Compound  Symmetry  Method  Theoretical direct-gap volume deformation potential aV [eV]  Logarithmic volume derivative of the magnetic moment  Bulk modulus under hydrostatic loading [GPa]
BaF3  P2_1/m  r2SCAN meta-GGA  -0.58  -0.01  45.4